First-principles data

formula & space group & case & method & remark & net spin moment of the cell [μB] & largest spin moment on one atom [μB] \\
\hline
InGa$_5$As$_3$Sb$_3$ & Pmm2 & $\mathrm{V_{Sb}}^{0}$ (site 3 of 3), 24 atoms per supercell & DFT (r2SCAN) & doubtful & 0.469 & 0.056 \\